First-principles data

Compound	Case	Theory	Remark	Result
bare rutile TiO₂(110)	ordered monolayer of the carboxylic acid C7H6O2 (R-COOH → RCOO* + H*, R = phenyl, H* on a surface anion), packing density 2.61 molecules/nm², 1 per supercell	optB88-vdW on rev-vdW-DF2 geometries	not checked against measurements; sensitive to the slab's thickness	ΔE_rxn per molecule (vs uncoated surface + gas, negative if favourable) -2.14 eV
H–Si(110) (one H on each surface Si)	ordered monolayer of the alkene C6H12 (Si-H* + R-CH=CH2 → Si-CH2CH2R*, R = butyl), packing density 3.19 molecules/nm², 2 per supercell	BEEF-vdW on rev-vdW-DF2 geometries	not checked against measurements	ΔE_rxn per molecule (vs uncoated surface + gas, negative if favourable) -1.32 eV
pristine Pt(111)	ordered monolayer of the phosphonic acid C11H26NO3P (R-PO(OH)2 → RPO3H* + ½ H2, R = 11-aminoundecyl), packing density 4.28 molecules/nm², 2 per supercell	BEEF-vdW on rev-vdW-DF2 geometries	not checked against measurements	ΔE_rxn per molecule (vs uncoated surface + gas, negative if favourable) -1.11 eV; work function of the surface without the monolayer 5.92 eV
uncoated wurtzite-phase ZnO (101̄0)	ordered monolayer of the carboxylic acid C7H6O2 (R-COOH → RCOO* + H*, R = phenyl, H* on a surface anion), packing density 2.39 molecules/nm², 2 per supercell	r2SCAN+rVV10 on rev-vdW-DF2 geometries	not checked against measurements	ΔE_rxn per molecule (vs uncoated surface + gas, negative if favourable) -2.86 eV
unmodified NiAl (110) surface	ordered monolayer of the amine C4H11N (R-NH2 → RNH2*, R = butyl), packing density 3.46 molecules/nm², 2 per supercell	rev-vdW-DF2	not checked against measurements	ΔE_rxn per molecule (vs uncoated surface + gas, negative if favourable) -1.13 eV; monolayer formation energy per unit area from the uncoated surface and the gas (negative if favourable) -3.9 eV/nm²; work function of the surface without the monolayer 4.91 eV
pristine Ir(111)	ordered monolayer of the phosphonic acid C11H25O4P (R-PO(OH)2 → RPO3H* + ½ H2, R = 11-hydroxyundecyl), packing density 4.49 molecules/nm², 2 per supercell	rev-vdW-DF2	not checked against measurements; a thicker slab probably binds a little more strongly	ΔE_rxn per molecule (vs uncoated surface + gas, negative if favourable) -2.17 eV; monolayer formation energy per unit area from the uncoated surface and the gas (negative if favourable) -9.7 eV/nm²
pristine Ni(111)	ordered monolayer of the carboxylic acid C7H5F9O2 (R-COOH → RCOO* + ½ H2, R = 1H,1H,2H,2H-perfluorohexyl), packing density 2.75 molecules/nm², 1 per supercell	BEEF-vdW on rev-vdW-DF2 geometries	not checked against measurements	ΔE_rxn per molecule (vs uncoated surface + gas, negative if favourable) -0.99 eV; work function of the surface without the monolayer 5.27 eV
bare CoSi2(111), ending in a Si-Co-Si trilayer	ordered monolayer of the thiol C4H10S (R-SH → RS* + ½ H2, R = butyl), packing density 5.47 molecules/nm², 2 per supercell	rev-vdW-DF2	not checked against measurements	ΔE_rxn per molecule (vs uncoated surface + gas, negative if favourable) -1.18 eV; monolayer formation energy per unit area from the uncoated surface and the gas (negative if favourable) -6.4 eV/nm²; work function of the surface without the monolayer 5.31 eV
bare tetragonal SrTiO3(001), SrO-ended	ordered monolayer of the phosphonic acid C18H39O3P (R-PO(OH)2 → RPO3H* + H*, R = octadecyl, H* on a surface anion), packing density 4.95 molecules/nm², 3 per supercell	r2SCAN+rVV10 on rev-vdW-DF2 geometries	not checked against measurements	ΔE_rxn per molecule (vs uncoated surface + gas, negative if favourable) -4.43 eV
4H-SiC(0001), with one OH on each top Si atom	ordered monolayer of the silanetriol C11H26O4Si (O-H* + R-Si(OH)3 → O-Si(OH)2R* + H2O, R = 11-hydroxyundecyl), 3.49 molecules per nm², 2 per cell	rev-vdW-DF2	not checked against measurements; on the hexagonally stacked one of this polytype's two terraces; the silanes aren't cross-linked	ΔE_rxn per molecule (vs uncoated surface + gas, negative if favourable) -1.31 eV; monolayer formation energy per unit area from the uncoated surface and the gas (negative if favourable) -4.6 eV/nm²
bare Au(111)	ordered monolayer of the sulfonic acid C18H38O3S (R-SO3H → RSO3* + ½ H2, R = octadecyl), 3.92 molecules per nm², 2 per cell	BEEF-vdW on rev-vdW-DF2 geometries	not checked against measurements; without the herringbone reconstruction	ΔE_rxn per molecule (vs uncoated surface + gas, negative if favourable) -0.83 eV; work function of the surface without the monolayer 5.39 eV
bare RuAl(110)	ordered monolayer of the thiol C6H5F9S (R-SH → RS* + ½ H2, R = 1H,1H,2H,2H-perfluorohexyl), 3.19 molecules per nm², 2 per cell	rev-vdW-DF2	not checked against measurements; r2SCAN+rVV10's magnetism here may be an artefact	ΔE_rxn per molecule (vs uncoated surface + gas, negative if favourable) -2.65 eV; monolayer formation energy per unit area from the uncoated surface and the gas (negative if favourable) -8.5 eV/nm²; work function of the surface without the monolayer 4.96 eV
pristine Cu(100)	ordered monolayer of the alkyne C12H5F17 (R-C≡CH → RCC* + ½ H2, R = 1H,1H,2H,2H-perfluorodecyl), packing density 3.16 molecules/nm², 1 per supercell	rev-vdW-DF2	not checked against measurements	ΔE_rxn per molecule (vs uncoated surface + gas, negative if favourable) -1.73 eV; monolayer formation energy per unit area from the uncoated surface and the gas (negative if favourable) -5.5 eV/nm²; work function of the surface without the monolayer 4.81 eV
pristine Al(111)	ordered monolayer of the phosphonic acid C2H7O3P (R-PO(OH)2 → RPO3H* + ½ H2, R = ethyl), packing density 4.84 molecules/nm², 1 per supercell	BEEF-vdW on rev-vdW-DF2 geometries	not checked against measurements; a thicker slab binds a little more weakly	ΔE_rxn per molecule (vs uncoated surface + gas, negative if favourable) -2.15 eV
unmodified GaN (101̄0) surface	ordered monolayer of the carboxylic acid C12H22O2 (R-COOH → RCOO* + H*, R = undec-10-enyl, H* on a surface anion), packing density 4.06 molecules/nm², 2 per supercell	rev-vdW-DF2	not checked against measurements	ΔE_rxn per molecule (vs uncoated surface + gas, negative if favourable) -3.84 eV; monolayer formation energy per unit area from the uncoated surface and the gas (negative if favourable) -15.6 eV/nm²
hydroxylated monoclinic HfO₂(1̄11) with 2.3 terminal and 2.3 bridging OH per nm²	ordered monolayer of the silanetriol C18H40O3Si (O-H* + R-Si(OH)3 → O-Si(OH)2R* + H2O, R = octadecyl), packing density 4.58 molecules/nm², 2 per supercell	optB88-vdW on rev-vdW-DF2 geometries	not checked against measurements; the silanes aren't cross-linked	ΔE_rxn per molecule (vs uncoated surface + gas, negative if favourable) -3.10 eV
bare rutile SnO₂(110)	ordered monolayer of C6H6O (R-OH → RO* + H*, R = phenyl, H* on a surface anion), packing density 2.33 molecules/nm², 1 per supercell	optB88-vdW on rev-vdW-DF2 geometries	not checked against measurements; sensitive to the slab's thickness	ΔE_rxn per molecule (vs uncoated surface + gas, negative if favourable) -2.41 eV
uncoated beta-Ga₂O₃(010)	ordered monolayer of the phosphonic acid C12H27O3P (R-PO(OH)2 → RPO3H* + H*, R = dodecyl, H* on a surface anion), packing density 4.37 molecules/nm², 3 per supercell	optB88-vdW on rev-vdW-DF2 geometries	not checked against measurements; the uncoated surface has a lower, rebuilt form; protons moved, so the layer isn't quite the equation's product	ΔE_rxn per molecule (vs uncoated surface + gas, negative if favourable) -4.67 eV
pristine Pd(111)	ordered monolayer of the phosphonic acid C4H11O3P (R-PO(OH)2 → RPO3H* + ½ H2, R = butyl), packing density 3.81 molecules/nm², 1 per supercell	optB88-vdW on rev-vdW-DF2 geometries	not checked against measurements; r2SCAN+rVV10's magnetism here may be an artefact	ΔE_rxn per molecule (vs uncoated surface + gas, negative if favourable) -1.54 eV
pristine Ti(0001)	ordered monolayer of the amine C10H6F17N (R-NH2 → RNH2*, R = 1H,1H,2H,2H-perfluorodecyl), packing density 2.25 molecules/nm², 1 per supercell	BEEF-vdW on rev-vdW-DF2 geometries	not checked against measurements; r2SCAN+rVV10's magnetism here may be an artefact; without spin, though the layer may be magnetic	ΔE_rxn per molecule (vs uncoated surface + gas, negative if favourable) -1.74 eV
bare Ta(110)	ordered monolayer of the phosphonic acid C18H39O3P (R-PO(OH)2 → RPO3* + H2, R = octadecyl), 4.35 molecules per nm², 1 per cell	r2SCAN+rVV10 on rev-vdW-DF2 geometries	not checked against measurements	ΔE_rxn per molecule (vs uncoated surface + gas, negative if favourable) -5.52 eV; work function of the surface without the monolayer 5.01 eV
bare rutile GeO₂(110)	ordered monolayer of the amine C18H39N (R-NH2 → RNH2*, R = octadecyl), packing density 4.2 molecules/nm², 3 per supercell	rev-vdW-DF2	not checked against measurements; sensitive to the slab's thickness; not every molecule is bonded to the surface	ΔE_rxn per molecule (vs uncoated surface + gas, negative if favourable) -2.82 eV; monolayer formation energy per unit area from the uncoated surface and the gas (negative if favourable) -11.9 eV/nm²
unmodified RuO₂ (110) surface	ordered monolayer of the thiol C4H10S (R-SH → RS* + H*, R = butyl, H* on a surface anion), packing density 3.4 molecules/nm², 2 per supercell	r2SCAN+rVV10 on rev-vdW-DF2 geometries	not checked against measurements; r2SCAN+rVV10's magnetism here may be an artefact; without spin, though the layer may be magnetic	ΔE_rxn per molecule (vs uncoated surface + gas, negative if favourable) -2.51 eV
pristine Mo(110)	ordered monolayer of the carboxylic acid C12H22O2 (R-COOH → RCOO* + ½ H2, R = undec-10-enyl), packing density 4.09 molecules/nm², 2 per supercell	r2SCAN+rVV10 on rev-vdW-DF2 geometries	not checked against measurements; a carboxylate has bent over, and binds through its carbon too	ΔE_rxn per molecule (vs uncoated surface + gas, negative if favourable) -3.28 eV